First-principles data

Compound & Symmetry & Theory & Remark & Highest zone-center phonon frequency [cm-1] \\
\hline
CoSrSeO₆ & P312 & MACE-MPA-0 (machine-learned potential) & without LO-TO splitting & 607 \\